Calculated properties

O vacancy with 2 added H atoms near the amorphous Al2O3/amorphous InGa3Zn2O8 interface, 1.1 Å into the amorphous InGa3Zn2O8 from interface 1 by HISS (remark: one site in one model; one charge is only metastable; includes a wider rearrangement of the stack; the same calculation in HSE06 missed its lab check) -> (+2/+1) charge transition level above the VBM of amorphous InGa3Zn2O8 6.58 eV
vacant Ga site holding 2 added H near the interface between amorphous HfO2 and the amorphous InGa3Zn2O8 beneath it, 3.0 Å into the amorphous InGa3Zn2O8 from interface 1 by TASK (remark: one site in one model; the glass itself may hold the carrier; the passivant doesn't stay bonded at the defect; includes a wider rearrangement of the stack; an unsure charge correction; the same calculation in HSE06 missed its lab check) -> (+2/-1) charge transition level above the VBM of amorphous InGa3Zn2O8 0.91 eV